Relaxed structures from a DFT study of interstitial H in amorphous In-Al-Zn oxide (In:Al:Zn = 3:1:2)

They can include metastable forms and reference structures, such as a clean host or a free molecule. Learned potentials proposed many of the starting structures, and made any amorphous part.

A periodic cell (Al11HIn33O88Zn22, charge +1), relaxed in r2SCAN:
155
Lattice="12.4823 0 0 0 12.4823 0 0 0 12.4823" pbc="T T T"
O 1.334 9.188 0.032
O 0.763 0.658 0.064
O 2.085 5.463 0.171
O 0.167 3.157 0.333
Al 7.154 8.591 0.336
In 4.074 9.777 0.35
In 12.379 5.212 0.494
Zn 6.213 3.486 0.586
O 6.801 6.896 0.571
In 0.776 11.108 0.561
O 11.085 11.222 0.695
O 2.988 2.402 0.766
In 8.674 5.965 0.775
Zn 10.695 9.322 0.994
O 3.206 11.566 1.012
Al 1.293 2.004 1.057
O 6.04 9.724 1.054
Al 9.898 0.151 1.245
O 8.403 1.422 1.156
Zn 9.167 3.187 1.247
O 12.342 7.191 1.217
In 2.062 7.517 1.157
O 8.704 8.847 1.155
O 10.454 4.639 1.278
In 4.526 0.878 1.463
In 3.378 4.417 1.569
Zn 7.195 11.18 1.615
O 10.914 1.336 2.123
O 5.489 2.76 2.201
O 3.175 9.073 2.369
O 8.937 11.596 2.351
O 0.446 4.872 2.623
O 3.122 6.32 2.588
O 9.004 6.737 2.737
O 0.718 11.167 2.726
O 6.114 12.478 2.7
O 0.977 1.969 2.768
In 11.521 3.358 2.92
O 8.183 3.645 2.865
Al 9.013 8.53 2.875
O 10.802 8.768 2.929
In 11.334 6.594 2.999
In 7.411 1.682 3.085
In 2.779 10.996 3.126
O 3.493 0.529 3.266
In 12.178 0.437 3.663
O 3.194 3.763 3.669
Zn 3.928 7.866 3.656
Zn 5.201 3.694 3.869
Zn 12.133 9.839 3.87
Zn 2.44 1.916 4.138
In 1.854 5.384 4.145
O 8.216 9.476 4.091
O 10.572 4.974 4.172
In 8.307 5.179 4.226
In 8.972 11.424 4.498
O 5.997 5.236 4.575
O 0.222 6.919 4.557
In 4.975 0.326 4.738
O 8.616 0.981 4.695
O 11.483 2.271 4.688
O 11.092 11.355 4.653
O 6.173 2.157 4.83
O 5.287 8.254 5.035
O 3.468 10.968 5.131
O 2.829 7.08 5.237
O 1.137 0.641 5.265
O 0.986 9.589 5.281
Zn 7.273 8.405 5.38
O 8.311 6.789 5.54
Zn 9.807 2.216 5.613
Al 1.261 7.892 5.624
Zn 11.643 5.351 5.729
O 3.659 1.662 5.813
O 0.912 4.441 5.833
O 8.498 3.762 5.944
O 6.012 11.535 5.934
In 4.91 6.352 5.955
Zn 1.707 11.367 6.094
Al 7.13 2.682 6.217
In 0.436 2.43 6.265
In 4.769 9.872 6.426
Zn 11.237 10.739 6.524
Zn 4.091 3.284 6.617
O 9.146 11.247 6.762
O 10.784 8.943 6.98
O 3.593 5.048 7.133
O 7.004 9.355 7.115
O 0.747 7.264 7.191
O 11.014 2.07 7.322
O 5.938 3.343 7.329
In 8.461 5.811 7.33
O 10.739 5.977 7.296
O 7.753 1.544 7.486
O 0.219 11.493 7.546
In 7.273 11.934 7.485
Zn 3.293 0.837 7.584
Zn 1.685 5.557 7.635
O 6.225 6.175 7.613
Zn 8.98 9.359 7.575
Al 11.539 7.547 7.654
O 1.915 2.228 7.804
O 4.445 8.593 8.04
O 3.019 11.414 8.02
Zn 11.923 0.561 8.336
O 5.199 0.856 8.407
H 9.745 12.114 8.513
O 0.401 4.391 8.647
O 8.49 7.61 8.597
In 9.42 2.338 8.742
In 6.416 8.041 8.703
Al 6.188 2.293 8.782
O 8.955 4.486 8.822
Zn 1.343 10.576 8.901
In 4.769 5.258 8.958
O 10.14 0.227 9.181
Al 1.206 2.95 9.222
O 6.606 11.196 9.332
O 11.289 7.447 9.399
In 11.13 5.233 9.478
O 1.581 8.815 9.545
O 2.818 6.1 9.624
In 4.513 11.731 9.628
O 0.228 1.605 9.846
O 5.143 3.403 9.763
O 9.22 10.232 9.764
O 7.617 2.185 9.971
In 3.516 8.193 9.979
O 5.372 6.899 10.157
In 9.423 8.049 10.415
O 3.285 0.724 10.507
O 10.462 3.357 10.453
O 2.197 3.562 10.53
Al 7.645 10.524 10.564
O 0.296 11.241 10.589
Zn 1.503 0.284 10.72
Zn 8.597 4.373 10.709
O 4.239 10.061 10.762
Al 1.92 5.273 10.879
In 0.203 8.19 10.932
In 10.687 11.224 10.948
O 0.225 5.913 10.973
O 7.399 8.843 11.068
In 3.954 2.587 11.254
O 9.49 6.151 11.312
In 11.529 1.968 11.582
O 10.897 9.056 11.574
In 7.646 1.075 11.703
O 9.999 0.616 11.872
O 7.683 11.527 11.991
Zn 5.188 6.426 12.083
O 5.622 1.57 12.218
O 3.714 7.758 12.234
O 7.895 4.095 12.446
O 4.709 4.55 12.433

A periodic cell (Al11HIn33O88Zn22, charge +1), relaxed in HSE06:
155
Lattice="12.4823 0 0 0 12.4823 0 0 0 12.4823" pbc="T T T"
O 1.276 9.191 0.044
O 0.783 0.64 0.085
O 2.074 5.477 0.148
O 0.181 3.145 0.313
Al 7.167 8.596 0.33
In 4.106 9.792 0.352
In 12.388 5.196 0.496
Zn 6.198 3.497 0.584
O 6.802 6.909 0.564
In 0.749 11.104 0.568
O 11.079 11.22 0.682
O 2.994 2.413 0.771
In 8.668 5.977 0.777
Zn 10.675 9.326 0.977
O 6.06 9.725 1.048
O 3.276 11.574 1.033
Al 1.301 1.999 1.058
In 2.054 7.54 1.146
Al 9.901 0.162 1.24
O 8.406 1.418 1.152
O 12.358 7.157 1.231
O 8.713 8.828 1.156
Zn 9.149 3.198 1.263
O 10.466 4.631 1.278
In 4.549 0.886 1.476
In 3.332 4.44 1.549
Zn 7.2 11.191 1.611
O 10.92 1.334 2.131
O 5.546 2.722 2.21
O 8.952 11.591 2.337
O 3.174 9.084 2.361
O 0.455 4.837 2.619
O 3.08 6.33 2.573
O 9.007 6.72 2.736
O 0.742 11.174 2.721
O 6.124 12.472 2.712
O 0.981 1.96 2.764
In 11.52 3.351 2.925
O 8.21 3.614 2.907
Al 9.029 8.509 2.87
O 10.812 8.75 2.915
In 11.339 6.579 2.989
In 7.416 1.665 3.094
In 2.804 11.007 3.111
O 3.52 0.531 3.279
O 3.204 3.777 3.634
In 12.191 0.437 3.658
Zn 3.896 7.862 3.655
Zn 5.214 3.678 3.847
Zn 12.146 9.837 3.852
Zn 2.453 1.92 4.125
In 1.848 5.371 4.135
O 8.235 9.46 4.079
O 10.582 4.973 4.162
In 8.328 5.152 4.243
O 0.217 6.896 4.55
In 9.001 11.405 4.471
O 5.996 5.213 4.581
O 11.106 11.35 4.637
O 8.616 0.943 4.687
O 11.481 2.262 4.683
In 4.974 0.336 4.759
O 6.18 2.141 4.85
O 5.271 8.226 5.038
O 3.462 10.944 5.123
O 2.816 7.054 5.233
O 1.137 0.647 5.258
Zn 7.268 8.38 5.348
O 0.974 9.564 5.281
O 8.291 6.752 5.55
Zn 9.803 2.185 5.609
Al 1.25 7.872 5.616
Zn 11.651 5.355 5.723
O 3.659 1.675 5.822
O 0.914 4.419 5.819
O 8.506 3.736 5.95
In 4.919 6.324 5.944
O 5.96 11.555 5.992
Zn 1.699 11.358 6.088
Al 7.141 2.663 6.232
In 0.424 2.418 6.258
In 4.776 9.857 6.404
Zn 11.237 10.722 6.516
Zn 4.135 3.281 6.635
O 9.138 11.228 6.734
O 10.776 8.928 6.981
O 3.61 5.046 7.141
O 7.003 9.329 7.08
O 0.736 7.253 7.183
O 11.018 2.072 7.327
In 8.453 5.819 7.349
O 10.736 5.969 7.294
O 5.967 3.336 7.35
O 7.776 1.521 7.486
O 0.202 11.493 7.538
In 7.294 11.927 7.475
Zn 3.281 0.853 7.598
Zn 1.693 5.551 7.616
O 6.204 6.179 7.619
Zn 8.971 9.347 7.557
Al 11.531 7.537 7.652
O 1.875 2.217 7.804
O 2.989 11.443 8.049
O 4.448 8.654 8.059
Zn 11.925 0.563 8.355
O 5.176 0.89 8.447
H 9.746 12.129 8.53
O 8.467 7.615 8.606
In 9.416 2.35 8.737
O 0.417 4.41 8.662
In 6.398 8.047 8.678
Al 6.179 2.308 8.814
O 8.961 4.493 8.822
Zn 1.325 10.581 8.907
In 4.753 5.283 8.977
O 10.136 0.248 9.186
Al 1.202 2.956 9.224
O 6.604 11.193 9.307
O 11.274 7.43 9.394
In 11.139 5.231 9.46
O 2.818 6.118 9.63
O 1.571 8.819 9.567
In 4.505 11.735 9.618
O 5.141 3.436 9.78
O 9.223 10.256 9.769
O 0.229 1.621 9.863
O 7.62 2.188 9.975
In 3.51 8.22 9.985
O 5.357 6.932 10.15
O 10.469 3.368 10.44
In 9.414 8.058 10.409
O 3.293 0.724 10.527
O 2.209 3.571 10.517
Al 7.643 10.539 10.552
O 0.28 11.268 10.576
Zn 1.504 0.303 10.739
Zn 8.624 4.393 10.725
O 4.229 10.083 10.768
Al 1.903 5.279 10.86
In 0.187 8.181 10.926
In 10.687 11.231 10.949
O 0.208 5.915 10.977
O 7.417 8.863 11.071
In 3.949 2.584 11.252
O 9.463 6.178 11.328
In 11.527 1.981 11.575
O 10.892 9.054 11.554
In 7.635 1.089 11.709
O 10.02 0.627 11.876
O 7.667 11.553 11.967
Zn 5.176 6.451 12.086
O 5.62 1.592 12.22
O 3.7 7.792 12.236
O 7.896 4.11 12.463
O 4.702 4.574 12.468

A periodic cell (Al11In33O88Zn22), relaxed in r2SCAN:
154
Lattice="12.4823 0 0 0 12.4823 0 0 0 12.4823" pbc="T T T"
O 0.752 0.644 0.034
O 1.338 9.185 0.032
O 2.085 5.437 0.171
O 0.127 3.119 0.292
Al 7.124 8.59 0.306
In 4.045 9.771 0.335
In 12.368 5.17 0.467
In 0.727 11.099 0.524
Zn 6.219 3.471 0.609
O 6.775 6.897 0.565
O 11.057 11.264 0.648
O 2.966 2.39 0.761
In 8.643 5.949 0.772
Al 1.265 1.99 1.032
Zn 10.609 9.402 0.951
O 6.022 9.732 1.026
O 3.217 11.561 1.018
In 2.054 7.493 1.149
O 8.674 8.838 1.125
O 8.352 1.423 1.21
Zn 9.165 3.175 1.244
O 12.353 7.152 1.187
Al 9.885 0.176 1.263
O 10.443 4.638 1.284
In 4.513 0.864 1.467
In 3.379 4.387 1.576
Zn 7.177 11.184 1.595
O 10.877 1.337 2.185
O 5.441 2.765 2.215
O 8.935 11.557 2.317
O 3.165 9.056 2.363
O 0.441 4.848 2.607
O 3.121 6.302 2.583
O 0.968 1.948 2.748
O 8.988 6.733 2.723
O 0.706 11.167 2.698
O 6.111 12.471 2.718
O 8.128 3.682 2.828
Al 8.997 8.52 2.842
In 11.512 3.346 2.921
O 10.787 8.769 2.878
In 11.321 6.584 2.959
In 7.39 1.704 3.106
In 2.763 10.981 3.121
O 3.485 0.51 3.271
In 12.175 0.437 3.676
O 3.17 3.749 3.679
Zn 3.922 7.856 3.654
Zn 12.12 9.834 3.839
Zn 5.171 3.681 3.903
O 8.185 9.454 4.049
Zn 2.43 1.897 4.137
In 1.839 5.374 4.131
O 10.557 4.976 4.153
In 8.289 5.178 4.219
In 8.967 11.408 4.448
O 0.206 6.917 4.528
O 5.978 5.24 4.566
O 11.094 11.343 4.627
In 4.981 0.3 4.741
O 8.63 0.975 4.673
O 11.489 2.283 4.702
O 6.17 2.154 4.839
O 5.286 8.248 5.033
O 3.481 10.954 5.131
O 2.816 7.07 5.221
O 1.002 9.583 5.226
O 1.135 0.644 5.278
Zn 7.285 8.393 5.375
O 8.314 6.774 5.544
Zn 9.801 2.201 5.631
Al 1.25 7.89 5.594
Zn 11.629 5.348 5.707
O 3.672 1.642 5.79
O 0.899 4.443 5.824
O 8.472 3.761 5.927
In 4.902 6.35 5.955
O 6.01 11.566 6.009
Zn 1.698 11.349 6.088
Al 7.105 2.69 6.236
In 0.423 2.427 6.296
In 4.804 9.873 6.435
Zn 11.174 10.768 6.531
O 9.131 11.169 6.624
Zn 4.01 3.256 6.675
O 10.79 8.94 6.981
O 3.581 5.061 7.129
O 7.008 9.322 7.113
O 0.744 7.27 7.167
O 11.004 2.066 7.306
O 5.899 3.339 7.338
In 8.458 5.779 7.329
O 10.745 5.968 7.289
O 7.738 1.549 7.491
O 0.206 11.475 7.52
In 7.392 11.931 7.492
Zn 3.299 0.813 7.554
Zn 1.678 5.561 7.603
O 6.22 6.162 7.61
Al 11.539 7.544 7.65
Zn 8.987 9.345 7.595
O 2.029 2.324 7.757
O 4.447 8.58 8.033
O 2.996 11.417 8.033
Zn 11.797 0.481 8.337
O 5.144 0.894 8.446
O 0.425 4.384 8.623
O 8.492 7.573 8.596
In 6.421 8.023 8.708
Al 6.173 2.297 8.798
In 9.431 2.258 8.802
O 8.952 4.44 8.804
Zn 1.31 10.574 8.901
In 4.762 5.255 8.954
Al 1.267 2.96 9.194
O 6.6 11.206 9.297
O 10.213 0.369 9.38
In 11.149 5.217 9.447
O 11.288 7.43 9.395
O 1.565 8.811 9.543
O 2.819 6.108 9.623
In 4.514 11.736 9.623
O 9.19 10.2 9.703
O 0.317 1.598 9.775
O 5.149 3.422 9.786
O 7.591 2.185 9.986
In 3.506 8.192 9.965
O 5.367 6.891 10.157
In 9.422 8.054 10.408
O 10.493 3.42 10.468
O 2.228 3.573 10.519
Al 7.634 10.523 10.526
O 3.307 0.691 10.582
O 0.284 11.229 10.59
Zn 1.513 0.262 10.693
Zn 8.61 4.379 10.695
O 4.241 10.052 10.747
Al 1.928 5.276 10.878
In 0.184 8.199 10.941
In 10.626 11.324 10.853
O 0.234 5.91 10.961
O 7.37 8.845 11.039
In 3.965 2.576 11.264
O 9.454 6.168 11.322
In 11.538 1.924 11.456
O 10.88 9.095 11.545
In 7.667 1.082 11.717
O 9.955 0.708 11.965
O 7.696 11.522 11.956
Zn 5.168 6.409 12.078
O 5.633 1.568 12.243
O 3.699 7.748 12.224
O 7.895 4.077 12.431
O 4.715 4.536 12.448

A periodic cell (Al11HIn33O88Zn22, charge -1), relaxed in r2SCAN:
155
Lattice="12.4823 0 0 0 12.4823 0 0 0 12.4823" pbc="T T T"
O 4.754 4.553 0.013
O 1.366 9.224 0.051
O 0.068 3.137 0.21
O 2.122 5.492 0.225
Al 7.16 8.674 0.22
In 4.085 9.803 0.347
O 10.977 11.561 0.413
In 12.399 5.174 0.481
O 6.763 6.99 0.506
In 0.702 11.141 0.454
Zn 6.249 3.446 0.587
In 8.616 5.976 0.745
O 2.951 2.4 0.782
O 6.148 9.959 0.851
Al 1.219 2.038 0.984
Zn 9.294 3.125 1.037
Zn 10.34 9.791 1
O 3.199 11.555 1.022
O 8.682 8.752 1.089
O 12.427 7.148 1.2
In 2.079 7.523 1.171
Al 9.76 0.23 1.264
O 7.957 0.748 1.307
O 10.445 4.762 1.278
In 4.475 0.847 1.483
In 3.387 4.389 1.578
Zn 7.202 11.287 1.828
O 5.485 2.731 2.218
O 10.675 1.314 2.322
O 9.159 11.255 2.282
O 3.204 9.079 2.36
O 0.399 4.809 2.609
O 3.111 6.292 2.612
O 0.6 11.111 2.611
O 0.83 1.962 2.691
O 8.307 3.502 2.712
O 8.898 6.682 2.724
Al 8.972 8.46 2.815
O 10.745 8.731 2.845
In 11.301 6.56 2.915
O 5.958 12.391 2.89
In 11.421 3.33 2.954
In 7.307 1.68 3.112
In 2.664 10.989 3.113
O 3.376 0.519 3.25
In 12.064 0.378 3.613
O 3.127 3.711 3.649
Zn 3.873 7.843 3.663
Zn 12.054 9.776 3.831
Zn 5.08 3.614 3.925
O 8.114 9.378 4.011
Zn 2.302 1.878 4.109
In 8.3 5.076 4.145
In 1.796 5.335 4.128
O 10.532 4.972 4.155
O 6 5.167 4.485
In 8.956 11.29 4.456
O 8.519 0.819 4.602
O 0.137 6.869 4.55
O 11.332 2.214 4.707
O 11.063 11.274 4.662
In 4.844 0.285 4.774
O 6.085 2.136 4.86
O 5.273 8.188 4.994
O 1.057 0.527 5.107
O 3.409 10.916 5.128
O 2.762 7.059 5.201
O 0.968 9.55 5.176
Zn 7.29 8.261 5.341
O 8.335 6.666 5.523
Zn 9.631 2.017 5.633
Al 1.204 7.864 5.567
O 0.822 4.305 5.716
Zn 11.619 5.314 5.714
O 3.518 1.628 5.805
O 8.406 3.716 5.839
In 4.931 6.286 5.881
O 5.928 11.52 5.982
Zn 1.603 11.343 6.058
In 0.245 2.349 6.214
Al 6.999 2.744 6.234
In 4.788 9.812 6.383
Zn 11.119 10.758 6.581
O 9.066 11.177 6.639
Zn 3.889 3.249 6.756
O 10.748 8.868 6.863
O 6.999 9.227 7.027
O 3.613 5.149 7.093
O 0.726 7.267 7.165
O 10.756 1.935 7.301
In 8.43 5.703 7.33
O 7.713 1.57 7.387
O 5.807 3.338 7.369
O 10.766 5.881 7.377
In 7.274 11.995 7.436
O 6.218 6.163 7.547
Zn 8.952 9.304 7.511
Zn 3.353 0.811 7.628
H 0.953 1.514 7.55
Al 11.512 7.534 7.627
O 0.146 11.429 7.567
Zn 1.841 5.738 7.752
O 4.452 8.613 8.046
O 2.977 11.441 8.086
O 2.934 2.559 8.316
Zn 11.93 0.608 8.375
O 5.291 0.781 8.416
O 0.658 4.379 8.572
O 8.501 7.492 8.578
In 6.432 8.001 8.665
Al 6.201 2.27 8.804
In 9.347 2.295 8.785
O 8.38 4.244 8.762
In 4.867 5.168 8.908
Zn 1.338 10.556 8.91
Al 1.549 3.007 9.214
O 6.633 11.074 9.223
In 11.445 5.261 9.431
O 11.354 7.475 9.39
O 9.339 10.1 9.424
O 2.884 6.094 9.623
O 1.592 8.781 9.564
In 4.562 11.682 9.616
O 10.523 0.622 9.79
O 0.523 1.687 9.778
O 7.591 1.875 9.909
O 5.332 3.423 9.904
In 3.547 8.184 9.971
O 5.406 6.858 10.125
O 10.523 3.58 10.231
Al 7.841 10.504 10.316
In 9.478 8.034 10.359
Zn 8.634 4.526 10.618
O 0.347 11.208 10.597
Zn 1.583 0.283 10.695
O 3.415 0.6 10.691
O 2.256 3.623 10.709
O 4.28 10.024 10.759
In 10.64 11.231 10.756
Al 2.02 5.326 10.947
O 0.327 5.97 10.972
In 0.196 8.279 11.003
O 7.489 8.9 10.969
In 3.996 2.548 11.24
In 11.506 1.972 11.28
O 9.458 6.197 11.316
O 8.436 11.585 11.527
O 10.851 9.158 11.594
In 7.672 1.038 11.738
Zn 5.186 6.404 12.054
O 3.734 7.768 12.238
O 5.639 1.541 12.266
O 9.762 1.602 12.371
O 7.915 4.08 12.378
O 0.762 0.675 12.477

A periodic cell (Al11HIn33O88Zn22, charge -1), relaxed in HSE06:
155
Lattice="12.4823 0 0 0 12.4823 0 0 0 12.4823" pbc="T T T"
O 0.796 0.646 0.028
O 4.752 4.579 0.047
O 1.304 9.222 0.059
O 0.087 3.124 0.19
O 2.114 5.506 0.21
Al 7.178 8.671 0.219
In 4.13 9.806 0.351
In 0.643 11.127 0.443
O 10.96 11.563 0.395
In 12.41 5.16 0.491
O 6.77 6.997 0.502
Zn 6.237 3.455 0.584
In 8.618 5.985 0.744
O 2.958 2.41 0.784
O 6.174 9.948 0.857
Al 1.228 2.031 0.988
Zn 9.287 3.136 1.049
Zn 10.312 9.797 0.986
O 3.308 11.557 1.043
O 8.693 8.729 1.094
O 12.441 7.116 1.229
In 2.071 7.541 1.163
Al 9.759 0.242 1.26
O 7.962 0.751 1.3
O 10.457 4.761 1.275
In 4.506 0.858 1.492
In 3.356 4.407 1.564
Zn 7.206 11.291 1.833
O 5.524 2.701 2.222
O 10.695 1.309 2.313
O 9.167 11.256 2.27
O 3.199 9.079 2.351
O 0.4 4.779 2.609
O 3.072 6.296 2.6
O 0.627 11.116 2.599
O 0.835 1.958 2.69
O 8.322 3.48 2.739
O 8.9 6.664 2.724
Al 8.988 8.438 2.816
O 10.753 8.711 2.842
In 11.301 6.539 2.914
O 5.973 12.389 2.905
In 11.427 3.319 2.971
In 7.32 1.665 3.121
In 2.698 11.002 3.076
O 3.399 0.523 3.252
In 12.079 0.375 3.602
O 3.14 3.726 3.625
Zn 3.84 7.834 3.666
Zn 12.07 9.773 3.808
Zn 5.096 3.596 3.906
O 8.134 9.365 4.002
Zn 2.319 1.882 4.1
O 10.534 4.961 4.149
In 1.787 5.32 4.122
In 8.31 5.052 4.156
In 8.984 11.272 4.439
O 5.997 5.153 4.487
O 8.52 0.783 4.593
O 0.124 6.842 4.555
O 11.079 11.269 4.644
O 11.322 2.188 4.702
In 4.848 0.288 4.777
O 6.094 2.12 4.867
O 5.25 8.162 5.005
O 1.055 0.535 5.102
O 3.401 10.894 5.105
O 2.74 7.031 5.196
O 0.949 9.523 5.184
Zn 7.28 8.248 5.317
O 8.31 6.636 5.528
Zn 9.619 1.995 5.632
Al 1.188 7.841 5.563
O 0.807 4.26 5.678
Zn 11.625 5.305 5.713
O 3.53 1.63 5.807
O 8.402 3.691 5.837
In 4.945 6.257 5.88
Zn 1.591 11.33 6.027
O 5.873 11.532 6.031
In 0.229 2.324 6.202
Al 7.001 2.722 6.244
In 4.779 9.8 6.369
Zn 11.127 10.734 6.565
O 9.055 11.159 6.615
Zn 3.9 3.243 6.79
O 10.74 8.855 6.87
O 6.991 9.21 7.004
O 3.628 5.158 7.111
O 0.719 7.265 7.168
O 10.744 1.93 7.305
In 8.422 5.715 7.341
O 7.727 1.543 7.385
O 5.822 3.325 7.38
O 10.767 5.875 7.38
In 7.281 11.982 7.421
Zn 8.943 9.305 7.51
Zn 3.365 0.811 7.632
H 0.946 1.559 7.565
O 6.206 6.161 7.558
Al 11.505 7.525 7.627
O 0.136 11.439 7.557
Zn 1.867 5.776 7.787
O 4.452 8.646 8.056
O 2.973 11.454 8.114
O 2.922 2.553 8.321
Zn 11.922 0.617 8.383
O 5.287 0.797 8.456
O 0.68 4.407 8.591
O 8.481 7.502 8.584
In 6.416 8.004 8.64
Al 6.188 2.283 8.829
In 9.336 2.311 8.773
O 8.398 4.261 8.758
In 4.857 5.193 8.929
Zn 1.327 10.571 8.909
Al 1.549 3.016 9.217
O 6.638 11.077 9.205
In 11.458 5.264 9.422
O 11.346 7.465 9.388
O 9.338 10.11 9.42
O 2.882 6.12 9.638
O 1.591 8.796 9.582
In 4.559 11.687 9.618
O 10.517 0.641 9.801
O 0.516 1.707 9.793
O 7.594 1.919 9.919
O 5.308 3.446 9.908
In 3.547 8.214 9.979
O 5.394 6.886 10.12
O 10.526 3.6 10.217
Al 7.838 10.511 10.304
In 9.471 8.041 10.352
Zn 8.641 4.536 10.625
O 0.327 11.23 10.591
Zn 1.577 0.307 10.715
O 3.415 0.604 10.694
O 2.273 3.636 10.701
In 10.627 11.245 10.742
O 4.292 10.038 10.767
Al 2.005 5.333 10.938
O 0.313 5.975 10.981
In 0.183 8.281 10.988
O 7.508 8.916 10.978
In 3.991 2.538 11.239
In 11.488 2 11.27
O 9.431 6.221 11.321
O 8.427 11.608 11.499
O 10.846 9.166 11.572
In 7.678 1.05 11.732
Zn 5.179 6.428 12.062
O 3.721 7.797 12.24
O 5.647 1.557 12.259
O 9.764 1.615 12.373
O 7.917 4.097 12.395

A periodic cell (Al11HIn33O88Zn22, charge +1), relaxed in r2SCAN:
155
Lattice="12.4823 0 0 0 12.4823 0 0 0 12.4823" pbc="T T T"
O 0.782 0.65 0.031
O 1.343 9.186 0.04
O 2.092 5.44 0.175
O 0.148 3.123 0.338
Al 7.098 8.574 0.372
In 4.03 9.758 0.367
In 12.376 5.173 0.471
In 0.715 11.097 0.501
Zn 6.224 3.479 0.62
O 6.758 6.879 0.623
O 11.062 11.273 0.633
O 2.986 2.389 0.778
In 8.625 5.93 0.813
Zn 10.541 9.436 0.938
O 3.235 11.581 1.019
Al 1.29 1.982 1.055
O 6.002 9.739 1.065
Al 9.904 0.175 1.234
O 8.396 1.421 1.193
Zn 9.188 3.179 1.247
O 12.363 7.153 1.18
In 2.054 7.489 1.161
O 8.632 8.879 1.198
O 10.457 4.644 1.3
In 4.536 0.866 1.476
In 3.371 4.399 1.589
Zn 7.199 11.182 1.601
O 10.909 1.33 2.16
O 5.474 2.75 2.222
O 8.966 11.567 2.321
O 3.142 9.066 2.38
O 0.467 4.856 2.613
O 3.133 6.31 2.6
O 6.142 -0.001 2.727
O 8.993 6.752 2.748
O 0.709 11.191 2.693
O 0.988 1.941 2.767
O 8.146 3.696 2.828
In 11.537 3.353 2.918
In 11.322 6.581 2.948
Al 9.008 8.54 2.897
O 10.793 8.772 2.852
In 7.424 1.714 3.102
In 2.771 11.008 3.101
O 3.504 0.52 3.287
In 12.177 0.454 3.698
O 3.189 3.755 3.701
Zn 3.924 7.878 3.668
Zn 12.123 9.855 3.718
Zn 5.194 3.688 3.892
In 1.851 5.393 4.144
Zn 2.449 1.912 4.154
O 10.566 4.978 4.153
In 8.301 5.197 4.228
O 8.279 9.495 4.157
O 0.194 6.923 4.524
In 9.017 11.451 4.453
O 5.999 5.232 4.581
In 5.016 0.326 4.721
O 8.675 0.987 4.67
O 11.495 2.296 4.7
O 11.111 11.333 4.687
O 6.204 2.163 4.842
O 5.303 8.255 5.045
O 3.425 10.904 5.126
O 2.797 7.126 5.228
O 1.149 0.693 5.291
O 0.836 9.589 5.303
Zn 7.307 8.421 5.44
Zn 9.808 2.26 5.633
O 8.315 6.79 5.559
Al 1.214 7.891 5.605
Zn 11.63 5.373 5.705
O 3.711 1.62 5.828
O 0.907 4.473 5.832
O 8.482 3.793 5.933
In 4.921 6.356 5.954
O 5.976 11.526 5.966
Zn 1.835 11.499 6.148
Al 7.096 2.752 6.243
In 0.43 2.472 6.307
In 4.758 9.853 6.444
Zn 11.705 10.417 6.353
Zn 3.974 3.281 6.656
O 8.967 11.364 6.854
O 3.577 5.088 7.113
O 10.737 8.979 7.083
O 0.702 7.288 7.181
O 7.024 9.357 7.155
O 11.024 2.072 7.304
O 5.87 3.364 7.342
In 8.467 5.8 7.349
O 10.733 5.973 7.287
H 9.577 11.908 7.398
O 7.738 1.617 7.496
O 0.336 11.482 7.537
Zn 3.366 0.847 7.626
Zn 1.678 5.594 7.634
O 6.227 6.168 7.616
In 7.071 12.07 7.601
Al 11.498 7.542 7.688
Zn 8.969 9.447 7.738
O 2.058 2.327 7.771
O 4.437 8.567 8.05
O 3.088 11.417 8.03
Zn 11.847 0.469 8.302
O 5.29 0.837 8.444
O 0.424 4.368 8.609
O 8.481 7.574 8.635
In 6.414 8.027 8.716
In 9.462 2.241 8.812
Al 6.213 2.341 8.803
O 8.976 4.443 8.818
In 4.765 5.254 8.942
Zn 1.372 10.553 8.935
O 10.161 0.241 9.18
Al 1.267 2.952 9.201
In 11.152 5.191 9.442
O 11.266 7.401 9.428
O 6.536 11.128 9.387
O 2.811 6.089 9.613
O 1.553 8.783 9.561
O 9.155 10.178 9.74
In 4.499 11.723 9.696
O 0.288 1.595 9.77
O 5.145 3.414 9.783
O 7.618 2.19 9.996
In 3.498 8.169 9.988
O 5.36 6.883 10.166
O 3.29 0.765 10.459
O 10.503 3.387 10.474
O 2.209 3.563 10.541
In 9.402 8.02 10.455
Al 7.618 10.493 10.595
O 0.296 11.238 10.588
Zn 1.514 0.281 10.684
Zn 8.623 4.375 10.709
O 4.147 10.049 10.785
In 10.633 11.325 10.799
Al 1.927 5.269 10.885
O 0.232 5.889 10.961
In 0.17 8.18 10.969
O 7.367 8.822 11.112
In 3.967 2.603 11.284
O 9.448 6.151 11.376
In 11.573 1.942 11.505
O 10.867 9.101 11.547
In 7.661 1.086 11.724
O 9.977 0.688 11.889
O 7.702 11.529 11.995
Zn 5.174 6.402 12.088
O 5.624 1.553 12.232
O 3.703 7.733 12.244
O 7.9 4.061 12.441
O 4.713 4.527 12.457
